First-principles data

Ba$_{2}$Ag$_{2}$BiAs (P$\bar{6}$m2), 1/1 superlattice | PET-MAD-S 1.6 (machine-learned potential) | Debye temperature from elastic constants 203.3 K